| compound | case | theory | remark | result |
|---|---|---|---|---|
| cleavage of the Si–O bond by H3PO4 in water for the SiF3-OSi(OH)3 cluster model of SiO2 | plus 2 explicit H2O, etchant conc. 1 M, proceeding associatively | ωB97M-V/C-PCM//B3LYP-D4 | this method missed its lab check; a lower path may exist | Gibbs energy barrier at 25 °C (largest rise from the reactants or any minimum reached first) 54.2 kJ/mol; log10 of the Eyring rate per bond in s⁻¹ (25 °C, 1 mol/L of etchant) 3.3 |
| cleavage of the Sn–O bond by HF in water for the Sn(OH)3-OSn(OH)3 cluster model of SnO2 | with 6 more explicit water molecules and 1 mol dm⁻³ etchant, entering group attaches to the metal first, not the most favourable route found | PBE0-D3(BJ)/SMD//B3LYP-D4 | this method missed its lab check; the metal has fewer neighbors than in many solids, so may react far more easily than its film; the metal may hold too few waters; ωB97M-V's barriers on metals are below measured ones; forms with a further bridge, which can be much lower, were left out | Gibbs energy barrier at 25 °C (largest rise from the reactants or any minimum reached first) 55.5 kJ/mol |
| splitting of Si(CH3)2(OH)–OSi(OH)3 (a cluster mimicking low-k organosilica) at the Si–O bond by H3PO4 and H3O⁺ acting together in water | associative mechanism, 3 additional explicit waters, preformed etchant complex at 1 mol/L | ωB97M-V/SMD//B3LYP-D4 | this method missed its lab check | Gibbs energy barrier at 25 °C (largest rise from the reactants or any minimum reached first) 97.6 kJ/mol; log10 of the Eyring rate per bond in s⁻¹ (25 °C, 1 mol/L of preassociated etchant) -4.3 |
| NH2O⁻ attack on SiF3-H in water leading to Si–H cleavage | plus 3 explicit H2O, etchant conc. 1 M, proceeding associatively | ωB97M-V/SMD//B3LYP-D4 | this method missed its lab check | Gibbs energy barrier at 25 °C (largest rise from the reactants or any minimum reached first, even off the path) 49.8 kJ/mol; log10 of the Eyring rate per bond in s⁻¹ (25 °C, 1 mol/L of etchant) 4.1 |
| cleavage of the Sn–O bond by H3PO4 in water for the Sn(OH)3-OSn(OH)3 cluster model of SnO2 | 1 M etchant, 2 more waters treated explicitly, bond from the metal to the incoming group forms first | r2SCAN-D4/SMD//B3LYP-D4 | this method missed its lab check; rough, as its top isn't a saddle; the metal has fewer neighbors than in many solids, so may react far more easily than its film; the metal may hold too few waters; ωB97M-V's barriers on metals are below measured ones; forms with a further bridge, which can be much lower, were left out | Gibbs energy barrier at 25 °C (largest rise from the reactants or any minimum reached first) 53.0 kJ/mol; log10 of the Eyring rate per bond in s⁻¹ (25 °C, 1 mol/L of etchant) 3.5 |
| rupture of the B–O bond of BF2-OSi(OH)3 (a molecular model of borosilicate glass) by the H2PO4⁻ anion in water | plus 3 explicit H2O, etchant conc. 1 M, proceeding associatively | ωB97M-V/SMD//B3LYP-D4 | this method missed its lab check; rough, as its top isn't a saddle | Gibbs energy barrier at 25 °C (largest rise from the reactants or any minimum reached first) 72.3 kJ/mol; log10 of the Eyring rate per bond in s⁻¹ (25 °C, 1 mol/L of etchant) 0.1 |
| breaking of the germanium–oxygen bond of Ge(OH)F2-OSiH3, a cluster mimicking the oxide formed from SiGe, by the F⁻ ion in water | plus 3 explicit H2O, etchant conc. 1 M, proceeding associatively | PBE0-D3(BJ)/SMD//B3LYP-D4 | this method missed its lab check | Gibbs energy barrier at 25 °C (largest rise from the reactants or any minimum reached first) 39.2 kJ/mol; log10 of the Eyring rate per bond in s⁻¹ (25 °C, 1 mol/L of etchant) 5.9 |
| the aqueous cleavage of the Ge-O bond of Ge(OH)3-OGe(OH)3 (a cluster model of GeO2) by acid hydrolysis with H3O⁺ | 4 further explicit waters, etchant at 1 mol/L, an alternative to the lowest path found, associative path | ωB97M-V/SMD//B3LYP-D4 | this method missed its lab check; probably too high, as the hydronium must stay beside the bond | Gibbs energy barrier at 25 °C (largest rise from the reactants or any minimum reached first) 46.4 kJ/mol |
| Si-Ge hydrolysis step in acidic wet etching of SiGe (modeled by the Si(GeH3)2(OH)-GeH3 cluster) with aqueous H3O⁺ | plus 3 explicit H2O, etchant conc. 1 M, proceeding associatively on a path other than the lowest found | ωB97M-V/SMD//B3LYP-D4 | this method missed its lab check; probably too high, as the hydronium must stay beside the bond; ωB97M-V's barriers for Ge and SiGe are far above those from measured etch rates | Gibbs energy barrier at 25 °C (largest rise from the reactants or any minimum reached first) 145.4 kJ/mol |
| the aqueous cleavage of the Si-Si bond of Si(SiH3)(OH)2-SiH3 (a cluster model of silicon) by F⁻ | 1 further explicit water, etchant at 1 mol/L, associative path | r2SCAN-D4/SMD//B3LYP-D4 | this method missed its lab check; with so few waters the barrier may be far off | Gibbs energy barrier at 25 °C (largest rise from the reactants or any minimum reached first) 24.3 kJ/mol; log10 of the Eyring rate per bond in s⁻¹ (25 °C, 1 mol/L of etchant) 8.5 |
| aqueous oxidation of the Si-H bond of Si-H at a corner of a ten-atom cage cut from silicon and capped with H, as on a (111) face (a cluster model of silicon) by ClO⁻ | 3 additional explicit water molecules, 1 M etchant, single-step oxidation, alternative to the lowest pathway found | ωB97M-V/C-PCM//B3LYP-D4 | this method missed its lab check; only the oxidant's O transfer was searched, and its Cl transfer may be much faster | Gibbs energy barrier at 25 °C (largest rise from the reactants or any minimum reached first) 95.9 kJ/mol |
| cleavage of the Si–O bond by H3PO4 in water for the Si(OH)2F-OSi(OH)3 cluster model of SiO2 | plus 6 explicit H2O, etchant conc. 1 M, proceeding associatively on a path other than the lowest found | PBE0-D3(BJ)/SMD//B3LYP-D4 | this method missed its lab check | Gibbs energy barrier at 25 °C (largest rise from the reactants or any minimum reached first) 56.3 kJ/mol |
| combined attack of HF and H3O⁺ on a Ga(NH2)2(NH3)-NHGa(NH2)2(NH3) cluster representing GaN with Ga–N bond rupture in aqueous medium | extra explicit H2O: 3, etchant: 1 mol/L, preassociated, pathway: metal binds incoming ligand first | ωB97M-V/C-PCM//B3LYP-D4 | this method missed its lab check; the metal has fewer neighbors than in many solids, so may react far more easily than its film; the metal may hold too few waters; ωB97M-V's barriers on metals are below measured ones; forms with a further bridge, which can be much lower, were left out | Gibbs energy barrier at 25 °C (largest rise from the reactants or any minimum reached first) 69.8 kJ/mol; log10 of the Eyring rate per bond in s⁻¹ (25 °C, 1 mol/L of preassociated etchant) 0.6 |
| aqueous cleavage of the Ti-N bond of Ti(OOH)(OH)2-NHTi(OH)3 (a cluster model of titanium nitride in peroxide) by HF | 1 M etchant, 3 more waters treated explicitly, bond from the metal to the incoming group forms first | PBE0-D3(BJ)/SMD//B3LYP-D4 | this method missed its lab check; the metal has fewer neighbors than in many solids, so may react far more easily than its film; the metal may hold too few waters; ωB97M-V's barriers on metals are below measured ones; forms with a further bridge, which can be much lower, were left out | Gibbs energy barrier at 25 °C (largest rise from the reactants or any minimum reached first) 22.2 kJ/mol; log10 of the Eyring rate per bond in s⁻¹ (25 °C, 1 mol/L of etchant) 8.9 |
| cleavage of the Cd–Se bond by HF in water for the Cd(OH)(H2O)2-SeH cluster model of CdSe | 1 M etchant, 3 more waters treated explicitly, bond from the metal to the incoming group forms first | r2SCAN-D4/SMD//B3LYP-D4 | this method missed its lab check; the metal has fewer neighbors than in many solids, so may react far more easily than its film; the metal may hold too few waters; ωB97M-V's barriers on metals are below measured ones | Gibbs energy barrier at 25 °C (largest rise from the reactants or any minimum reached first) 62.4 kJ/mol; log10 of the Eyring rate per bond in s⁻¹ (25 °C, 1 mol/L of etchant) 1.9 |
| Ge–Ge bond scission in the Ge model cluster Ge(OH)2F–GeH3 by F⁻(aq) | plus 3 explicit H2O, etchant conc. 1 M, proceeding associatively | r2SCAN-D4/SMD//B3LYP-D4 | this method missed its lab check; B3LYP-D4 and ωB97M-V disagree, so the saddle may be misplaced; a lower path may exist; ωB97M-V's barriers for Ge and SiGe are far above those from measured etch rates | Gibbs energy barrier at 25 °C (largest rise from the reactants or any minimum reached first) 129.0 kJ/mol; log10 of the Eyring rate per bond in s⁻¹ (25 °C, 1 mol/L of etchant) -9.8 |
| H2SO5 oxidation of the Si–H bond of the Si model cluster Si(SiH3)2(OH)–H in water | microsolvated by 3 additional waters, 1 M etchant with its components preassociated, oxidation via a stepwise route | ωB97M-V/C-PCM//B3LYP-D4 | this method missed its lab check | Gibbs energy barrier at 25 °C (largest rise from the reactants or any minimum reached first) 119.5 kJ/mol; log10 of the Eyring rate per bond in s⁻¹ (25 °C, 1 mol/L of preassociated etchant) -8.1 |
| the aqueous cleavage of the Ge-N bond of GeF3-NHGe(OH)3 (a cluster model of the oxidised surface of a nitride of Ge) by HF | 3 further explicit waters, etchant at 1 mol/L, an alternative to the lowest path found, associative path | ωB97M-V/C-PCM//B3LYP-D4 | this method missed its lab check | Gibbs energy barrier at 25 °C (largest rise from the reactants or any minimum reached first) 50.3 kJ/mol |
| SiF3-H + H2O2 + F⁻ reaction in water oxidizing the Si-H bond | microsolvated by 3 additional waters, 1 M etchant with its components preassociated, oxidation via a stepwise route | PBE0-D3(BJ)/SMD//B3LYP-D4 | this method missed its lab check | Gibbs energy barrier at 25 °C (largest rise from the reactants or any minimum reached first, even off the path) 66.2 kJ/mol; log10 of the Eyring rate per bond in s⁻¹ (25 °C, 1 mol/L of preassociated etchant) 1.2 |
| the aqueous cleavage of the Sc-O bond of ScCl2(H2O)-OSc(OH)2(H2O) (a cluster model of Sc2O3) by HF2⁻ | 3 further explicit waters, etchant at 1 mol/L, an alternative to the lowest path found, a path on which the metal first binds the new group | ωB97M-V/C-PCM//B3LYP-D4 | this method missed its lab check; the metal has fewer neighbors than in many solids, so may react far more easily than its film; the metal may hold too few waters; ωB97M-V's barriers on metals are below measured ones; forms with a further bridge, which can be much lower, were left out | Gibbs energy barrier at 25 °C (largest rise from the reactants or any minimum reached first) 63.6 kJ/mol |
| Si-N scission by HF with H3PO4 (aqueous, SiCN modeled as the cluster Si(CH3)(OH)2-NHSiH3) | associative mechanism, 3 additional explicit waters, preformed etchant complex at 1 mol/L | ωB97M-V/C-PCM//B3LYP-D4 | this method missed its lab check; ωB97M-V's Si-N barriers are far below those from measured etch rates | Gibbs energy barrier at 25 °C (largest rise from the reactants or any minimum reached first) 34.8 kJ/mol; log10 of the Eyring rate per bond in s⁻¹ (25 °C, 1 mol/L of preassociated etchant) 6.7 |
| Si–Si bond cleavage in Si(SiH3)3-SiH3 (a cluster model of silicon) via acid hydrolysis with aqueous H3O⁺ | adduct-free direct alternative to the lowest reaction path identified, at 1 M etchant with 3 more explicit waters | PBE0-D3(BJ)/SMD//B3LYP-D4 | this method missed its lab check; probably too high, as the hydronium must stay beside the bond | Gibbs energy barrier at 25 °C (largest rise from the reactants or any minimum reached first) 215.6 kJ/mol |
| aqueous-phase hydrolysis of the Al-P linkage by water in the Al(OH)2(H2O)-PH2 cluster representing AlP | 3 further explicit waters, in pure water, an alternative to the lowest path found, hydrolysis | DLPNO-CCSD(T)/CBS//B3LYP-D4 plus ωB97M-V/SMD solvation | this method missed its lab check; the metal has fewer neighbors than in many solids, so may react far more easily than its film; the metal may hold too few waters; ωB97M-V's barriers on metals are below measured ones | Gibbs energy barrier at 25 °C (largest rise from the reactants or any minimum reached first) 51.3 kJ/mol |
| Si-O scission by HO2⁻(aq) (no O-O scission in the anion, SiO2 modeled as the cluster Si(OSiH3)(OH)2-OH) | plus 3 explicit H2O, etchant conc. 1 M, proceeding associatively | PBE0-D3(BJ)/SMD//B3LYP-D4 | this method missed its lab check | Gibbs energy barrier at 25 °C (largest rise from the reactants or any minimum reached first) 76.2 kJ/mol; log10 of the Eyring rate per bond in s⁻¹ (25 °C, 1 mol/L of etchant) -0.6 |